First-principles data

crystal, symmetry, functional, B0 [GPa]
hexagonal MgTe2Zr, P6_3/mmc, r²SCAN, 69
orthorhombic PbPdS, Pca2_1, GGA-PBEsol, 99
trigonal AgAuCu3In, P3m1, PET-OMat-S (machine-learned potential), 112
B2 CuSc, -, GGA-PBEsol, 98